We ran LDA on RbLiCuSe2 (I-4m2, #119) and found that its density of states within about 0.2 eV of the Fermi energy is 0.612 states/eV per atom.
We ran WC on Cu3Au-type SnNi3 and found that its density of states within about 0.2 eV of the Fermi energy is 0.691 states/eV per atom and its mean carrier speed at the Fermi energy is 1.486 10⁵ m/s.
We ran HSE on NdPd2Pb2 (I4/mmm, #139) (remark: not the ground state; doubtful: the cell isn't fully relaxed) and found that its density of states within about 0.2 eV of the Fermi energy is 0.967 states/eV per atom, its spin polarization around the Fermi energy is 49.44 % and its max. atomic spin moment m_s is 3.767 μB.
When In4C3 (R-3m, #166) (+1.5% axial strain in the [11-20] direction) is calculated with GGA-PBEsol, the density of states within about 0.2 eV of the Fermi energy is 0.051 states/eV per atom, the E(ε) − E(0) is 1.664 meV atom⁻¹ and the σ (uniaxial, tension positive) is 2.199 GPa.
We ran mBEEF on EuSrTi2O6 (I-42m, #121) (at 6 GPa) and found that its density of states within about 0.2 eV of the Fermi energy is 1.039 states/eV per atom, its spin polarization around the Fermi energy is 96.28 % and its max. atomic spin moment m_s is 6.598 μB.
We ran vdW-DF on Co2S (Cmcm, #63) (at 2 GPa) and found that its density of states within about 0.2 eV of the Fermi energy is 0.936 states/eV per atom.
When FeIr3Ga2 (P4/mmm, #123) (biaxial ε_∥ = +2%, (110) plane) is calculated with HLE17, the density of states within about 0.2 eV of the Fermi energy is 0.360 states/eV per atom, the spin polarization around the Fermi energy is -45.59 % and the max. atomic spin moment m_s is 3.255 μB.
When RuRhPtAl (F-43m, #216) (fixed RuCoPtAl cell) is calculated with GGA-PBEsol, the density of states within about 0.2 eV of the Fermi energy is 1.333 states/eV per atom and the mean carrier speed at the Fermi energy is 2.311 10⁵ m/s.
We ran GGA-PBEsol on PtCo4Pd (P3m1, #156) and found that its density of states within about 0.2 eV of the Fermi energy is 0.831 states/eV per atom, its spin polarization around the Fermi energy is -56.94 % and its max. atomic spin moment m_s is 1.799 μB.
When Ta3Pd2 (I4/mmm, #139) (+3% biaxial strain in (100), no Poisson relaxation) is calculated with GGA-PBEsol, the density of states within about 0.2 eV of the Fermi energy is 0.719 states/eV per atom, the E(ε) − E(0) is 37.18 meV atom⁻¹ and the average in-plane stress (tensile positive) is 11.67 GPa.
We ran r2SCAN-L on MnFe2PtNi2 (C2/m, #12) and found that its density of states within about 0.2 eV of the Fermi energy is 0.671 states/eV per atom, its spin polarization around the Fermi energy is -42.17 % and its max. atomic spin moment m_s is 3.420 μB.
We ran r²SCAN on InYO2 (Cccm, #66) and found that its density of states within about 0.2 eV of the Fermi energy is 0.068 states/eV per atom.
We ran GGA-PBEsol on SiGe (I-4m2, #119) and found that its density of states within about 0.2 eV of the Fermi energy is 0.360 states/eV per atom and its mean carrier speed at the Fermi energy is 13.14 10⁵ m/s.
We ran GGA-PBEsol on AuZn5Ga4 (R-3m, #166) and found that its density of states within about 0.2 eV of the Fermi energy is 0.295 states/eV per atom.
We ran GGA-PBEsol on A15 W and found that its density of states within about 0.2 eV of the Fermi energy is 0.307 states/eV per atom.
When Nb5Ni2 (I4/mmm) (at 16 GPa) is calculated with mBEEF, the density of states within about 0.2 eV of the Fermi energy is 0.924 states/eV per atom.
We ran rev-vdW-DF2 on GeSnO2Br2 (P4mm, #99) and found that its density of states within about 0.2 eV of the Fermi energy is 0.539 states/eV per atom.
When Ag5Au2 (C2/m, #12) (biaxial ε_∥ = +1%, (100) plane) is calculated with WC, the density of states within about 0.2 eV of the Fermi energy is 0.268 states/eV per atom.
When SrRu2Ga5 (Immm, #71) (under +4.5% shear between [010] and [100]) is calculated with HSE, the density of states within about 0.2 eV of the Fermi energy is 0.412 states/eV per atom, the E(ε) − E(0) is 5.609 meV atom⁻¹ and the shear stress is 2.106 GPa.
When TaCo2Ga (P4/mmm, #123) is calculated with r²SCAN, the density of states within about 0.2 eV of the Fermi energy is 0.385 states/eV per atom, the mean carrier speed at the Fermi energy is 3.530 10⁵ m/s, the spin polarization around the Fermi energy is 95.23 % and the max. atomic spin moment m_s is 1.150 μB.
We ran r²SCAN on TaNb3AsP3 (Cm, #8) (biaxial ε_∥ = -4.5%, (001) plane) and found that its density of states within about 0.2 eV of the Fermi energy is 0.121 states/eV per atom, its E(ε) − E(0) is 71.64 meV atom⁻¹ and its average in-plane stress (tensile positive) is -16.22 GPa.
We ran r²SCAN on NiGaGe2O6 (R3) (on the lattice of NiGaPb2O6) and found that its density of states within about 0.2 eV of the Fermi energy is 0.266 states/eV per atom, its spin polarization around the Fermi energy is 2.34 % and its max. atomic spin moment m_s is 1.681 μB.
We ran HSE on Nb3Se (Pm-3n, #223) (fixed Nb3Te cell) and found that its density of states within about 0.2 eV of the Fermi energy is 0.506 states/eV per atom.
We ran r²SCAN on HfTa2Ge2 (P4/mbm) (-1% uniaxial strain along [110]) and found that its density of states within about 0.2 eV of the Fermi energy is 0.221 states/eV per atom, its E(ε) − E(0) is 1.311 meV atom⁻¹ and its σ (uniaxial, tension positive) is -2.594 GPa.